Simulation summary

[scalar-relativistic ωB97M-V] isolated neutral Mn–Mn diatomic system, lowest-energy state found, with respect to the isolated atoms (remark: not checked against measurements): interaction energy (0.2 Å apart) = 11457.3 eV, interaction energy (0.25 Å apart) = 6954.1 eV, interaction energy (0.3 Å apart) = 4450.0 eV, interaction energy (0.35 Å apart) = 3003.2 eV, interaction energy (0.4 Å apart) = 2123.4 eV, interaction energy (0.45 Å apart) = 1538.5 eV